Simulation summary

cassiterite (tin(IV) oxide); r2SCAN; energy relative to the Pbcn structure: -16.82 meV/atom